Simulation summary

When LuO2 (space group P-1) is calculated with PET-MAD-S 1.6 (machine-learned potential), the mean atomic volume is 12.4 A^3/atom.